First-principles data

compound & symmetry & system & method & result \\
\hline
LaBiO$_{4}$ & - & (001)-cut slab, about 10 Å thick, orientation given in the ordered crystal's axes, with selenium in place of the outermost oxygen & r2SCAN & ionisation energy 5.94 eV \\
Mg$_{3}$N$_{2}$ & Ia$\bar{3}$ & Ni$_{\mathrm{Mg}}$, sublattice concentration 1/24 & PBEsol & substitution energy 3.02 eV \\
Mg$_{3}$Cd$_{3}$Zn$_{2}$O$_{8}$ & C2/m & Vac$_{\mathrm{O}}^{0}$ (site 3 of 4), 32-atom supercell, elemental reference states & SevenNet-0 (machine-learned potential) & E$_{form}$ 3.81 eV \\
γ′-AlCu$_{3}$ & - & - & SOGGA & D(E) averaged from about 0.4 eV below to about 0.4 eV above E$_{F}$ 0.292 states/eV per atom \\